First-principles data

| formula | space group | functional | remark | result |
|---|---|---|---|---|
| EuSc2Te4 | P2/m | r2SCAN+rVV10 | - | volume 32.1 Å³/atom |
| monoclinic BaAu2GeTe2S2 | C2, monoclinic | r2SCAN+rVV10 | - | electron mass (at 15° from c) 0.49 m_e; electron mass (along b) 0.60 m_e; electron mass (at 15° from the normal to the bc plane) 1.3 m_e |
| orthorhombic Ta2Ge | Pnma, orthorhombic | r2SCAN | - | states at the Fermi level per eV per atom of its element (Ta 5d) 0.43; states at the Fermi level per eV per atom of its element (Ge 4s) 0.008; states at the Fermi level per eV per atom of its element (Ge 4p) 0.067 |
| rhombohedral BaNiIr2 | R-3m, rhombohedral | r2SCAN | - | interband ε2 (0.5 eV) 32; interband ε2 (0.75 eV) 36; interband ε2 (1 eV) 46; interband ε2 (1.25 eV) 32; interband ε2 (1.5 eV) 30; interband ε2 (2 eV) 16 |
| monoclinic CoInF5 | C2/c, monoclinic | r2SCAN+U | - | electron density of states mass 0.52 m_e; effective density of conduction states at 300 K 9.4e+18 per cm³; distance to the next conduction band of its spin 1.03 eV; hole density of states mass 20 m_e; effective density of valence states at 300 K 2.2e+21 per cm³; distance to the next valence band of its spin 0.00 eV |
| tetragonal Y4Mg3Au | P4/mmm, tetragonal | r2SCAN | - | width of hyperbolic range 0.00 eV; mean interband ε2 from 800 to 2500 nm 26 |
| triclinic Sr7V4Te12O41 | P-1, triclinic | r2SCAN | - | elastic constant (C11) 90.9 GPa; elastic constant (C12) 16.8 GPa; elastic constant (C13) 15.4 GPa; elastic constant (C22) 68.0 GPa; elastic constant (C23) 24.7 GPa; elastic constant (C33) 104 GPa |
| hexagonal TaAl5 | P6322, hexagonal | r2SCAN | metallic, and in good metals electrons carry most of the heat | bulk over shear modulus 1.68; longitudinal sound speed 6.33 km/s; transverse sound speed 3.65 km/s; mean sound speed 4.05 km/s; Debye temperature 479 K; minimum lattice thermal conductivity 1.2 W/(m K) |
| monoclinic AgUBr5 | C2/c, monoclinic | r2SCAN+rVV10 | - | sizes of spin moments (with spin-orbit coupling, U) 1.83 μB; net spin moment (with spin-orbit coupling) 1.89 μB per formula unit |
| Y2Ru2Ir3B4 | Fmmm | r2SCAN | - | field gradient Vzz (B) 0.96 ×10²¹ V/m²; field gradient's asymmetry (B) 0.64; quadrupole coupling size (B) 0.940 MHz; highest NQR line (B) 0.501 MHz |
| orthorhombic Ca2Ag2Ga | Immm, orthorhombic | r2SCAN | - | reflectance (450 nm) 61 %; reflectance (550 nm) 71 %; reflectance (633 nm) 71 %; reflectance (650 nm) 71 % |
| triclinic C23H14Br2O | P-1, triclinic | r2SCAN+rVV10 | - | electron density of states mass 7.4 m_e; effective density of conduction states at 300 K 5e+20 per cm³; distance to the next conduction band 0.01 eV; hole mass 13 m_e; hole density of states mass 7.3 m_e; effective density of valence states at 300 K 5e+20 per cm³ |
| ZnZr2F11 | C2/c | r2SCAN shifted to the HSE06 gap | - | theoretical onset above band gap 0.02 eV; onset of direct absorption at 10 per μm 2.80 eV; direct absorption at 589 nm 0.00 per μm; efficiency of an ideal solar cell 0.5 μm thick by direct absorption 15.8 % |
| triclinic Ag7AlF12 | P-1, triclinic | r2SCAN | - | elastic constant (C24) 4.8 GPa; elastic constant (C25) -10.6 GPa; elastic constant (C26) 19.2 GPa; elastic constant (C34) 0.1 GPa; elastic constant (C35) -10.8 GPa; elastic constant (C36) 5.4 GPa |
| Hf2FeCo2IrAl2 | P-4m2 | r2SCAN | - | net magnetic moment 0.00 μB/atom |
| tetragonal TlBaNpS4 | I4mm, tetragonal | r2SCAN+rVV10 | - | electrons per atom (filled shells, Np 5f) 3.9; band centre from the valence band top (filled shells, Np 5f) -1.22 eV; electrons per atom (filled shells, S 3p) 4.6; band centre from the valence band top (filled shells, S 3p) -2.03 eV |